LuYOsMg (F4̄3m), uniaxial strain ∥ [110]: +1.6% / PBEsol / V/N 21 Å^3/atom